DFT results

* ScCr(BO3)2 in R-3: r2SCAN+U electron DOS mass mde 2.8 m_e, effective density of states for electrons at T = 300 K 1.2e+20 cm^-3, spacing of the two lowest conduction bands in the spin channel of the CBM 0.51 eV, spin splitting between the conduction band edges 0.65 eV, hole effective mass mh* 2.4 m_e, density-of-states mass md* for holes 3.5 m_e
* NaLiRhF₅ in No. 15: r²SCAN electron DOS mass mde 7.4 m_e, effective density of states for electrons at T = 300 K 5e+20 cm^-3, energy separation to the next conduction band 0.79 eV, hole effective mass mh* 5.3 m_e, density-of-states mass md* for holes 15 m_e, effective density of states in the valence band at 300 K 1.4e+21 cm^-3
* Rb₃ScNp₂Te₆ in No. 12: r2SCAN+rVV10 electron DOS mass mde 0.88 m_e, effective density of states for electrons at T = 300 K 2.1e+19 cm^-3, spacing of the two lowest conduction bands in the spin channel of the CBM 0.13 eV, spin splitting between the conduction band edges 0.25 eV, hole effective mass mh* 0.68 m_e, density-of-states mass md* for holes 0.52 m_e
* K₄Co(PO₄)₂ in No. 12: r2SCAN+U electron DOS mass mde 18 m_e, effective density of states for electrons at T = 300 K 1.9e+21 cm^-3, spacing of the two lowest conduction bands in the spin channel of the CBM 0.84 eV, spin splitting between the conduction band edges 1.40 eV, hole effective mass mh* 6.0 m_e, density-of-states mass md* for holes 6.0 m_e
* Rb₃ScCr₂S₆ in No. 12: r²SCAN electron DOS mass mde 3.7 m_e, effective density of states for electrons at T = 300 K 1.8e+20 cm^-3, spacing of the two lowest conduction bands in the spin channel of the CBM 0.04 eV, spin splitting between the conduction band edges 0.14 eV, hole effective mass mh* 3.2 m_e, density-of-states mass md* for holes 3.3 m_e
* Cr3SBr4Cl3 in P3m1: r2SCAN+U+rVV10 electron DOS mass mde 4.2 m_e, effective density of states for electrons at T = 300 K 2.2e+20 cm^-3, spacing of the two lowest conduction bands in the spin channel of the CBM 0.00 eV, spin splitting between the conduction band edges 1.06 eV, hole effective mass mh* 6.8 m_e, density-of-states mass md* for holes 5.1 m_e
* Mn₂PdO₆ in No. 162: r2SCAN+U+rVV10 electron DOS mass mde 4.0 m_e, effective density of states for electrons at T = 300 K 2e+20 cm^-3, spacing of the two lowest conduction bands in the spin channel of the CBM 0.00 eV, hole effective mass mh* 1.8 m_e, density-of-states mass md* for holes 4.4 m_e, effective density of states in the valence band at 300 K 2.3e+20 cm^-3
* NiAs-type nickel(II) sulfide: r²SCAN electron DOS mass mde 2.9 m_e, effective density of states for electrons at T = 300 K 1.3e+20 cm^-3, spacing of the two lowest conduction bands in the spin channel of the CBM 0.12 eV, hole effective mass mh* 0.85 m_e, density-of-states mass md* for holes 1.6 m_e, effective density of states in the valence band at 300 K 5e+19 cm^-3
* AuInSnS₃ in No. 63: r²SCAN electron DOS mass mde 0.91 m_e, effective density of states for electrons at T = 300 K 2.2e+19 cm^-3, energy separation to the next conduction band 0.26 eV, hole effective mass mh* 0.47 m_e, density-of-states mass md* for holes 0.85 m_e, effective density of states in the valence band at 300 K 2e+19 cm^-3
* C₁₆H₁₅FN₂O₄ in No. 2: r2SCAN+rVV10 electron DOS mass mde 14 m_e, effective density of states for electrons at T = 300 K 1.3e+21 cm^-3, energy separation to the next conduction band 0.06 eV, hole effective mass mh* 35 m_e, density-of-states mass md* for holes 13 m_e, effective density of states in the valence band at 300 K 1.2e+21 cm^-3
* C₁₆H₁₀Br₁₂ in No. 2: r2SCAN+rVV10 electron DOS mass mde 4.1 m_e, effective density of states for electrons at T = 300 K 2.1e+20 cm^-3, energy separation to the next conduction band 0.03 eV, hole effective mass mh* 4.4 m_e, density-of-states mass md* for holes 4.1 m_e, effective density of states in the valence band at 300 K 2.1e+20 cm^-3
* Rb₃PmF₆ in No. 14: r²SCAN electron DOS mass mde 0.54 m_e, effective density of states for electrons at T = 300 K 9.9e+18 cm^-3, energy separation to the next conduction band 1.51 eV, hole effective mass mh* 19 m_e, density-of-states mass md* for holes 37 m_e, effective density of states in the valence band at 300 K 5.6e+21 cm^-3
* SnGeMoO₆ in No. 102: r²SCAN electron DOS mass mde 6.1 m_e, effective density of states for electrons at T = 300 K 3.8e+20 cm^-3, spacing of the two lowest conduction bands in the spin channel of the CBM 0.00 eV, hole effective mass mh* 7.4 m_e, density-of-states mass md* for holes 9.5 m_e, effective density of states in the valence band at 300 K 7.3e+20 cm^-3
* C₂₁H₁₇N in No. 2: r2SCAN+rVV10 electron DOS mass mde 10 m_e, effective density of states for electrons at T = 300 K 8e+20 cm^-3, energy separation to the next conduction band 0.00 eV, hole effective mass mh* 36 m_e, density-of-states mass md* for holes 14 m_e, effective density of states in the valence band at 300 K 1.3e+21 cm^-3
* Cd₂ScPaO₆ in No. 146: r²SCAN electron DOS mass mde 0.53 m_e, effective density of states for electrons at T = 300 K 9.7e+18 cm^-3, energy separation to the next conduction band 0.31 eV, hole effective mass mh* 4.3 m_e, density-of-states mass md* for holes 12 m_e, effective density of states in the valence band at 300 K 1e+21 cm^-3
* Cu₂ZnSnSeS₃ in No. 1: r²SCAN electron DOS mass mde 0.11 m_e, effective density of states for electrons at T = 300 K 8.6e+17 cm^-3, energy separation to the next conduction band 1.60 eV, hole effective mass mh* 0.73 m_e, density-of-states mass md* for holes 1.0 m_e, effective density of states in the valence band at 300 K 2.5e+19 cm^-3
* trigonal Fe₃B₇O₁₃F boracite: r2SCAN+U electron DOS mass mde 22 m_e, effective density of states for electrons at T = 300 K 2.7e+21 cm^-3, spacing of the two lowest conduction bands in the spin channel of the CBM 0.03 eV, density-of-states mass md* for holes 24 m_e, effective density of states in the valence band at 300 K 2.9e+21 cm^-3, splitting between the top valence band and the next same-spin band 0.00 eV
* PbTh(AsO₄)₂ in No. 12: r²SCAN electron DOS mass mde 1.2 m_e, effective density of states for electrons at T = 300 K 3.3e+19 cm^-3, energy separation to the next conduction band 0.58 eV, hole effective mass mh* 2.4 m_e, density-of-states mass md* for holes 4.0 m_e, effective density of states in the valence band at 300 K 2e+20 cm^-3
* BaTh₂S₅ in No. 14: r2SCAN+rVV10 electron DOS mass mde 0.85 m_e, effective density of states for electrons at T = 300 K 2e+19 cm^-3, energy separation to the next conduction band 0.25 eV, hole effective mass mh* 0.96 m_e, density-of-states mass md* for holes 0.90 m_e, effective density of states in the valence band at 300 K 2.2e+19 cm^-3
* Ca₂Co(BO₃)₂ in No. 12: r2SCAN+U electron DOS mass mde 27 m_e, effective density of states for electrons at T = 300 K 3.6e+21 cm^-3, spacing of the two lowest conduction bands in the spin channel of the CBM 0.77 eV, hole effective mass mh* 10 m_e, density-of-states mass md* for holes 14 m_e, effective density of states in the valence band at 300 K 1.3e+21 cm^-3
* lanthanum tetraphosphate in No. 20: r²SCAN electron DOS mass mde 24 m_e, effective density of states for electrons at T = 300 K 3e+21 cm^-3, energy separation to the next conduction band 0.00 eV, hole effective mass mh* 5.3 m_e, density-of-states mass md* for holes 8.0 m_e, effective density of states in the valence band at 300 K 5.7e+20 cm^-3
* NaCeScCl₆ in No. 15: r2SCAN+U electron DOS mass mde 11 m_e, effective density of states for electrons at T = 300 K 8.9e+20 cm^-3, spacing of the two lowest conduction bands in the spin channel of the CBM 0.00 eV, spin splitting between the conduction band edges 0.46 eV, hole effective mass mh* 9.0 m_e, density-of-states mass md* for holes 5.4 m_e
* Mg₃MnH₇ in No. 194: r²SCAN electron DOS mass mde 3.1 m_e, effective density of states for electrons at T = 300 K 1.3e+20 cm^-3, energy separation to the next conduction band 0.42 eV, hole effective mass mh* 5.8 m_e, density-of-states mass md* for holes 12 m_e, effective density of states in the valence band at 300 K 1e+21 cm^-3
* NaMnBi in P4/nmm: r2SCAN+rVV10 electron DOS mass mde 2.2 m_e, effective density of states for electrons at T = 300 K 8.3e+19 cm^-3, spacing of the two lowest conduction bands in the spin channel of the CBM 0.00 eV, hole effective mass mh* 0.47 m_e, density-of-states mass md* for holes 2.2 m_e, effective density of states in the valence band at 300 K 8e+19 cm^-3
* K3Ag3Ta2S8 in C2/c: r2SCAN+rVV10 electron DOS mass mde 6.1 m_e, effective density of states for electrons at T = 300 K 3.8e+20 cm^-3, energy separation to the next conduction band 0.00 eV, hole effective mass mh* 2.1 m_e, density-of-states mass md* for holes 3.9 m_e, effective density of states in the valence band at 300 K 1.9e+20 cm^-3
* K₂GeO₂ in No. 2: r²SCAN electron DOS mass mde 1.2 m_e, effective density of states for electrons at T = 300 K 3.1e+19 cm^-3, energy separation to the next conduction band 0.67 eV, hole effective mass mh* 2.2 m_e, density-of-states mass md* for holes 2.9 m_e, effective density of states in the valence band at 300 K 1.2e+20 cm^-3
* Cs₄CdZnPb₂ in No. 12: r²SCAN electron DOS mass mde 0.59 m_e, effective density of states for electrons at T = 300 K 1.1e+19 cm^-3, energy separation to the next conduction band 0.00 eV, hole effective mass mh* 1.4 m_e, density-of-states mass md* for holes 1.4 m_e, effective density of states in the valence band at 300 K 4.3e+19 cm^-3
* AgPuF₅ in No. 15: r²SCAN electron DOS mass mde 13 m_e, effective density of states for electrons at T = 300 K 1.1e+21 cm^-3, spacing of the two lowest conduction bands in the spin channel of the CBM 0.00 eV, spin splitting between the conduction band edges 1.07 eV, hole effective mass mh* 10 m_e, density-of-states mass md* for holes 5.9 m_e
* NaSc(SO4)2 in C2/m: r²SCAN electron DOS mass mde 4.5 m_e, effective density of states for electrons at T = 300 K 2.4e+20 cm^-3, energy separation to the next conduction band 0.26 eV, hole effective mass mh* 3.5 m_e, density-of-states mass md* for holes 5.5 m_e, effective density of states in the valence band at 300 K 3.3e+20 cm^-3
* Al₂TeO₆ in No. 58: r²SCAN electron DOS mass mde 0.52 m_e, effective density of states for electrons at T = 300 K 9.3e+18 cm^-3, energy separation to the next conduction band 0.80 eV, hole effective mass mh* 1.8 m_e, density-of-states mass md* for holes 2.0 m_e, effective density of states in the valence band at 300 K 7e+19 cm^-3
* spinel calcium ferrite: r2SCAN+U electron DOS mass mde 18 m_e, effective density of states for electrons at T = 300 K 2e+21 cm^-3, spacing of the two lowest conduction bands in the spin channel of the CBM 0.00 eV, hole effective mass mh* 7.4 m_e, density-of-states mass md* for holes 12 m_e, effective density of states in the valence band at 300 K 9.9e+20 cm^-3
* Na₂LiMnCl₆ in No. 1: r2SCAN+U electron DOS mass mde 9.3 m_e, effective density of states for electrons at T = 300 K 7.1e+20 cm^-3, spin splitting between the conduction band edges 2.63 eV, hole effective mass mh* 3.2 m_e, density-of-states mass md* for holes 2.2 m_e, effective density of states in the valence band at 300 K 8.4e+19 cm^-3